| compound | space group | case | functional | result |
|---|---|---|---|---|
| HgZnSeTe | R3m, No. 160 | - | Stillinger-Weber (force field) | minimum optical phonon frequency ω_min at the Γ point (imaginary modes negative) 56.52 cm^-1 |
| PbS2 (lead(IV) sulfide) | I4/mcm, No. 140 | -1% biaxial strain in the (100) plane | DFT-PBE | E_strained − E_unstrained 0.874 meV per atom; direction-averaged in-plane stress σip (positive for tension) -0.580 GPa |
| YNbO4 | P-4m2 | - | MACE-MPA-0 (machine-learned potential) | heat of formation -3.04 eV atom⁻¹ |
| Hf2TiMoSi4 | Pmmm, No. 47 | at 12 GPa | WC | theoretical energy band gap 0.00 eV |